Calculated properties

Compound & System & Functional & Remark & Result \\
\hline
the reaction Al(CH3)3* → Al(CH3)2* + CH3* on Ru(0001) precovered with 11.8 F per nm² & 1.02 nm² cell & harmonic transition-state theory on rev-vdW-DF2 & this method missed its lab check on clean surfaces' barriers; any barrier to entering the layer is left out; no saddle, as the path falls straight to the products; may be too fast, as any rise to the separated fragments isn't counted & log10 of the reactive sticking probability at 300 °C, assuming no blocking by the layer 0.0 \\
reaction Rh(CH2CHCHCH2)(Cp)* → Rh(cyclo[CCHCHCHCH])(CH2CHCHCH2)* + H* on Rh(111) precovered with 7.6 CO per nm² & supercell area of 1.57 nm² & harmonic transition-state theory on RPBE//rev-vdW-DF2 & the barrier may be too low, as DFT didn't follow the whole path; may be too fast, as any rise to the separated fragments isn't counted & log10 of the reactive sticking probability at 300 °C, assuming no blocking by the layer -22.8 \\
reaction Ir(C2H4)2(acac)* → Ir(C2H4)2* + acac* on Ir(111) precovered with 15.5 Zn per nm² & 1.61 nm² cell, acac: acetylacetonate & harmonic transition-state theory on RPBE//rev-vdW-DF2 & the barrier may be far too high, as the path may not begin at the reactant's lowest pose; the saddle is mainly another motion than the bond's breaking; may be too fast, as any rise to the separated fragments isn't counted & log10 of the reaction probability per gas-surface collision at 300 °C -25.6 \\
elementary step CH$_3$CH$_2$I* → CH$_3$CHI* + H* on Br-covered Mo(110) with 5.3 preadsorbed Br atoms per nm² & supercell area of 1.12 nm² & harmonic transition-state theory on RPBE//rev-vdW-DF2 & the layer rearranges into a higher form than its reference, and a lower one may exist; the path may rise further; any barrier to entering the layer is left out; only an estimate, as no saddle converged; further bonds break past the saddle & log10 of the reactive sticking probability at 300 °C, assuming no blocking by the layer -20.4 \\